* orthorhombic LaYO3 (space group Pnma), As(O) (4-fold site), 1 in 24: DD-RSH-CAM computed widest gap near the Fermi level 2.754 eV, computed gap between filled and empty levels 2.040 eV, net spin moment of the cell 1 μB, largest spin moment on one atom 0.501 μB